crystal & symmetry & case & method & remark & E$_{f}$ [eV/atom] & experimental value \\
\hline
AgAuPd$_{6}$Sn$_{4}$ & C2/m, #12 & - & DFT (PBE) & doubtful: it includes the strain energy of another functional's geometry & -0.35 & - \\
Ge$_{7}$Si$_{5}$ & Cm, #8 & - & SevenNet-0 (machine-learned potential) & - & -0.02 & - \\
Rb$_{3}$Sr & Pm-3m, #221 & - & SCAN & - & 0.13 & - \\
AlSb & P4/mmm, #123 & - & DFT (PBEsol) & - & 0.26 & AlSb (zincblende, F-43m): formation enthalpy -50.4 kJ/mol, or -0.261 eV/atom (298.15 K) \\
Ga3P2As & Imm2 & - & DFT (PBEsol) & - & -0.37 & - \\
CdSi$_{2}$ & R-3m, #166 & - & MACE-MPA-0 (machine-learned potential) & - & 0.27 & - \\
Pt$_{7}$Si$_{4}$ & Imm2, #44 & - & DFT (PBEsol) & - & -0.59 & - \\
Hg$_{3}$S$_{2}$Te & P3m1, #156 & - & r2SCAN meta-GGA & - & -0.18 & - \\
CuAsS2 & P-4m2 & - & DFT (PBEsol) & - & -0.05 & - \\
LaEuAl8 & Cmmm & - & DFT (PBE) & - & -0.33 & - \\
SeTe$_{2}$Zn$_{3}$ & P3m1, #156 & - & DFT (PBE) & - & -0.52 & - \\
AsMn$_{2}$O$_{6}$Sb & R3m, #160 & - & DFT (PBE) & - & -1.40 & - \\
Fe$_{2}$Ni$_{3}$Pd$_{2}$Pt & Pmm2, #25 & - & PET-OMat-S (machine-learned potential) & - & -0.09 & - \\
MnSe$_{2}$ & Pa-3, #205 & moments aligned ferromagnetically & SCAN & doubtful & -0.48 & - \\
MoS$_{5}$Ti & Pmn2$_{1}$, #31 & - & DFT (PBEsol) & doubtful: the cell's symmetry or starting geometry may have kept it from a lower structure & -0.53 & - \\
Co$_{3}$Fe$_{4}$Mn & Cmmm, #65 & - & MACE-MPA-0 (machine-learned potential) & - & 0.01 & - \\
SrAg2BiP & I4mm & - & PET-OMat-S (machine-learned potential) & - & -0.34 & - \\
AgBr$_{6}$Cs$_{2}$Sb double perovskite & - & - & r2SCAN meta-GGA & - & -1.36 & - \\
C4 Ge1 Sn1 Ta4 & #44 & - & MACE-MPA-0 (machine-learned potential) & - & 0.29 & - \\
Ni$_{3}$O$_{7}$Sr$_{2}$Y & Pmm2, #25 & - & PBE+U & - & -2.24 & - \\
Nb$_{4}$SSe$_{7}$ & Pm, #6 & - & r²SCAN+rVV10 & doubtful: it includes the strain energy of another functional's geometry & -0.99 & - \\
AlLi$_{6}$Mg$_{5}$ & P3m1, #156 & - & DFT (PBEsol) & doubtful: it includes the strain energy of another functional's geometry & -0.06 & - \\
BN$_{2}$Sc & P-6m2, #187 & - & DFT-LDA & - & 0.01 & - \\
Au$_{3}$InSe$_{2}$ & Pmma, #51 & - & r²SCAN+D3(BJ) & doubtful: it includes the strain energy of another functional's geometry & 0.04 & - \\
CHf$_{2}$N$_{3}$Ti$_{2}$ & R-3m, #166 & - & PET-MAD-S 1.6 (machine-learned potential) & - & -1.76 & - \\
AsGa$_{2}$In$_{2}$P$_{3}$ & R3m, #160 & - & DFT (PBE) & - & -0.27 & - \\
BaMnSb2 & I4/mmm & - & DFT (PBE) & not the ground state & -0.45 & - \\
AgCu$_{4}$Ir & Pm, #6 & - & SevenNet-l3i5 (machine-learned potential) & - & 0.14 & - \\
W3VSe2Te6 & Pm & - & rev-vdW-DF2 & - & -0.25 & - \\
Ba$_{3}$MnO$_{9}$V$_{2}$ & P6$_{3}$/mmc, #194 & - & PBE+U & - & -2.83 & - \\
MnCo2 & Fd-3m & - & DFT (PBEsol) & - & 0.14 & - \\
Ge$_{3}$O$_{8}$Sn$_{3}$Zn$_{2}$ & P4mm, #99 & - & rev-vdW-DF2 & - & -1.25 & - \\